Task: estimate the PBEsol+SOC result for Au$_4$Ge [P4/nbm, #125].
Answer: volume 18.0 Å^3/atom

Task: estimate the r2SCAN result for Ta$_2$Lu$_3$N$_5$O$_2$ [I4/mmm, #139].
Answer: theoretical density 10.51 g/cc, mean nearest-neighbour distance 2.099 Å, a 4.014 Å, lattice parameter c 19.39 Å and mean first-shell distance at the Lu site 2.653 Å

Q: What does PBEsol+DMFT give for Ni$_2$VSi$_3$ [P-4m2, #115]?
A: The largest paramagnetic-state d-shell local moment at long times is 0.608 Bohr magnetons, the largest instantaneous d-shell moment m$_{inst}$ is 1.987 Bohr magnetons and the mass enhancement m*/m is 1.443.

Task: estimate the PET-OMat-S (machine-learned potential) result for Al$_4$CuCo$_3$ [P2/m, #10] (+1.2% [001] uniaxial strain).
Answer: volume 12.3 Å^3/atom

Task: estimate the HSE06+D3(BJ) result for C$_2$H$_6$N$_4$Se$_2$ [P2$_1$/c, #14] (ε$_{biax}$ = +1% in the (001) plane).
Answer: calculated E$_g$ (direct) 2.111 eV, hole conductivity effective mass (directional harmonic mean) 1.273 m0, ΔE vs. the undeformed cell 0.209 meV atom⁻¹ and mean biaxial stress (tension positive) 0.277 GPa

Q: What does SevenNet-0 (machine-learned potential) give for BiCu$_2$Ca$_2$Sb [P-4m2, #115]?
A: The shear modulus (VRH average) is 17.30 GPa, the aggregate Young's modulus Y (VRH) is 46.29 GPa, the C11 is 70.19 GPa, the C12 is 40.46 GPa, the C13 is 32.85 GPa and the C33 is 76.10 GPa.

Q: What does r2SCAN give for CuCo$_2$Zr$_3$ [P4/mmm, #123] (ε$_{biax}$ = +0.5% in the (001) plane)?
A: The density of states within about 0.2 eV of the Fermi energy is 0.911 states/eV per atom, the ΔE vs. the undeformed cell is 0.296 meV atom⁻¹ and the mean biaxial stress (tension positive) is 1.036 GPa.

Q: What does PBEsol give for SnLi$_2$F$_6$ [P321, #150] (ε$_{biax}$ = +1% in the (10-10) plane)?
A: The volume is 11.7 Å^3/atom.

Q: What does r2SCAN give for ordered Hf$_{0.75}$Zr$_{0.25}$O$_2$ [P-4m2, #115] (ε$_{biax}$ = -1% in the (001) plane)?
A: The a is 3.536 Å, the lattice parameter c is 10.42 Å, the theoretical density is 9.620 g/cc, the mean nearest-neighbour distance is 2.047 Å, the shortest Zr–neighbor distance in the first coordination shell is 2.057 Å and the distance from zirconium to the furthest atom in its first coordination sphere is 2.057 Å.

Q: What does EAM (force field) give for Ni$_2$FeTa [I4/mmm, #139] (remark: without LO-TO splitting)?
A: The highest phonon wavenumber at q = 0 (without LO–TO splitting) is 287 1/cm.

Q: What does HSE06 give for AlYB$_2$O$_6$ [R-3, #148]?
A: The heat of formation is -3.09 eV per atom.

Task: estimate the r2SCAN+rVV10 result for Sn$_3$Te [P4/mmm, #123].
Answer: calculated band gap 0.00 eV

Task: estimate the r2SCAN result for Ga$_2$ZnGeO$_6$ [P-6m2, #187].
Answer: theoretical density 5.727 g/cc, mean nearest-neighbour distance 1.876 Å, a 3.187 Å, lattice parameter c 12.31 Å and mean distance d$_{avg}$ of the 6 nearest atoms from the Ga site 2.089 Å

Task: estimate the r2SCAN+rVV10 result for MoNb$_2$Ti [Immm, #71].
Answer: density of states within about 0.2 eV of the Fermi energy 1.129 states/eV per atom and average v$_F$ 3.944 10⁵ m/s

Task: estimate the HSE06 result for CaBAsO$_5$ [P3$_1$21, #152].
Answer: calculated band gap 5.17 eV

Q: What does r2SCAN+D3(BJ) give for C4H2N10O7 [Pc] (at 1.5 GPa)?
A: The hole conductivity effective mass (directional harmonic mean) is 2.750 m0.

Q: What does r2SCAN give for bcc Ag?
A: The density of states within about 0.2 eV of the Fermi energy is 0.271 states/eV per atom and the average v$_F$ is 14.44 10⁵ m/s.

In experiments on BaPtSi3 (I4mm), the band gap is 0 eV (BaNiSn3 type, a metal, no gap).
Task: estimate the HSE06 result for BaPtSi3 [I4mm].
Answer: calculated band gap 0.00 eV

Task: estimate the HSE12s result for CuBaN [C2/c, #15].
Answer: calculated E$_g$ (direct) 0.684 eV

Q: What does r2SCAN give for PbNb6S16 [Amm2] (at 1 GPa)?
A: The a is 4.716 Å, the unit cell dimension b is 12.73 Å, the lattice parameter c is 17.34 Å, the theoretical density is 4.076 g/cc, the mean nearest-neighbour distance is 2.378 Å and the shortest Pb–neighbor distance in the first coordination shell is 2.870 Å.

Q: What does r2SCAN give for CuRh5Al9 [R3] (at 6 GPa)?
A: The volume change is -3.607 %.

Q: What does WC give for Hg2SeTe [Pmmn] (remark: doubtful: it includes the strain energy of another functional's geometry)?
A: The heat of formation is -0.10 eV per atom.

Task: estimate the PBEsol result for Mg3Pb4S3Se4 [R3m] (+3.38% shear strain between [11-20] and [0001]).
Answer: ΔE vs. the undeformed cell 3.662 meV atom⁻¹ and shearing stress 1.467 GPa

Task: estimate the rVV10 result for C$_{20}$H$_{13}$Br$_2$Sb [P-1, #2] (remark: doubtful: it relaxed to a cell whose proportions differ from the given one's by over 8%; without LO-TO splitting).
Answer: highest phonon wavenumber at q = 0 (without LO–TO splitting) 3116 1/cm